DFT results

C₁₁H₇ClFN₃O in No. 9 by r²SCAN+rVV10 shifted to the HSE06 gap → refractive index at long wavelengths 1.84, electronic permittivity 3.37, refractive index at 589 nm 1.91, birefringence at long wavelengths 0.358, birefringence at 589 nm 0.407, Abbe number 13
IrMn₃Te₈ in No. 166 by r²SCAN+rVV10 → site moments (Mn) 3.56 μB, site moments (Ir) -0.13 μB
Ni₄Nb in No. 74 by DFT (r2SCAN) → plasma frequency 2.35 eV, rms Fermi velocity 2.61 ×10⁵ m/s, resistivity times mean free path 29.2 ×10⁻¹⁶ Ω m², lowest plasma frequency 1.53 eV, highest plasma frequency 2.78 eV, resistivity times mean free path along best axis 21.1 ×10⁻¹⁶ Ω m²
TaCu₃S₄ in No. 31 by DFT (r2SCAN) → formation energy -0.66 eV per atom
Y₈C₃OSe₃ in No. 166 by DFT (r2SCAN) → electrons per atom (filled shells, Y 4d) 1.8, band centre from the Fermi level (filled shells, Y 4d) -2.85 eV, electrons per atom (filled shells, C 2p) 3.4, band centre from the Fermi level (filled shells, C 2p) -2.18 eV, electrons per atom (filled shells, O 2p) 5.0, band centre from the Fermi level (filled shells, O 2p) -5.47 eV
Gd2Mo3O12 in P-421m by DFT (r2SCAN) → net magnetic moment 0.00 μB per atom
AuFe₂O in No. 46 by DFT (r2SCAN) → plasma frequency 1.89 eV, rms Fermi velocity 2.36 ×10⁵ m/s, resistivity times mean free path 40.4 ×10⁻¹⁶ Ω m², lowest plasma frequency 1.81 eV, highest plasma frequency 2.01 eV, resistivity times mean free path along best axis 36.9 ×10⁻¹⁶ Ω m²
Ba12MgZn5 in Immm by DFT (r2SCAN) → states at the Fermi level per eV per atom of its element (Ba 5d) 0.75, states at the Fermi level per eV per atom of its element (Zn 3d) 0.004
GaNi₉Sb₂ in No. 123 by DFT (r2SCAN) → interband ε2 (3 eV) 9.1, interband ε2 (5 eV) 8.9
Sc2Pt9Ga in P4/mmm by DFT (r2SCAN) → plasma frequency 4.06 eV, rms Fermi velocity 3.80 ×10⁵ m/s, resistivity times mean free path 12.5 ×10⁻¹⁶ Ω m², lowest plasma frequency 3.73 eV, highest plasma frequency 4.22 eV, resistivity times mean free path along best axis 11.4 ×10⁻¹⁶ Ω m²
AgTiHf in No. 129 by DFT (r2SCAN) → shear modulus 53.2 GPa, Young's modulus 139 GPa, Poisson ratio 0.31, density 9.90 g/cm³, hydrostatic bulk modulus 119 GPa, universal anisotropy index 0.73
C12H10F3N3O in P-1 by r²SCAN+rVV10 → hole mass (at 17° from a) 20 m_e, hole mass (at 11° from [111]) 36 m_e
C₂₂H₂₈N₂NiO₁₀ in No. 2 by r²SCAN+rVV10 shifted to the HSE06 gap → onset of direct absorption at 1 per μm 3.88 eV, computed onset above band gap 0.45 eV, onset of direct absorption at 10 per μm 4.36 eV, direct absorption at 589 nm 0.00 per μm, efficiency of an ideal solar cell 0.5 μm thick by direct absorption 0.2 %
VKTeO₆ in No. 163 by DFT (r2SCAN) → computed band gap 1.89 eV
Mg₂SeS in No. 156 by DFT (r2SCAN) → mean Bader charge (Mg) 1.67 e, mean Bader charge (Se) -1.65 e, mean Bader charge (S) -1.69 e
EuKP₄O₁₂ in No. 4 by DFT (r2SCAN) → effective density of valence states at 300 K 8e+20 per cm³, distance to the next valence band of its spin 0.00 eV, distance to the valence top of the other spin 0.04 eV
PuMnCsCl₆ in No. 149 by r²SCAN+U → net magnetic moment 0.00 μB per atom
AgCs₃F₅ in No. 127 by DFT (r2SCAN) → volume 23.4 Å³ per atom
BiLa₃S₆ in No. 148 by r²SCAN+rVV10 → gap slope with pressure -16.5 meV/GPa, computed gap slope with log volume 1.02 eV, computed least direct gap slope with log volume -0.13 eV, hydrostatic bulk modulus 61.6 GPa
V₃Te₄Se₂ in No. 156 by r²SCAN+rVV10 → net magnetic moment 0.00 μB per atom
VAsO₂ in No. 12 by r²SCAN+U → nearest neighbours (V–O) 2.00 Å, nearest neighbours (As–O) 2.11 Å
ZrTiPdAu in P4mm by DFT (r2SCAN) → sizes of spin moments (with spin-orbit coupling, Ti) 0.35 μB
ZnZr₆N in No. 2 by DFT (r2SCAN) → quadrupole coupling size (N) 0.644 MHz, highest NQR line (N) 0.623 MHz
LiRb₂GeBr₅ in No. 36 by r²SCAN+rVV10 → band centre from the valence band top (filled shells, Br 4p) -1.64 eV